Calculated properties

1. Hf4AuGeC2 [P-6m2], +3% biaxial strain in the (0001) plane: r2SCAN+SOC volume 16.6 Å³ per atom
2. Sc5Al3 [I4/mcm]: PET-OMat-S (machine-learned potential) elastic constant C44 19.00 GPa, Poisson's ratio (Hill average) 0.289, longitudinal speed of sound in a polycrystal 6.032 km/s, transverse speed of sound in a polycrystal 3.284 km/s, elastic Debye temperature 393.2 K
3. TaV5Rh2 [P-4m2], -1% biaxial strain in the (001) plane: DFT (r2SCAN) (remark: doubtful: the average over energy may be far from the value at the Fermi level itself, and can even change the other way) density of states within about 0.2 eV of the Fermi level 0.710 states/eV per atom
4. In7N2PAs4 [Imm2]: hybrid DFT (HSE06) calculated band gap 0.00 eV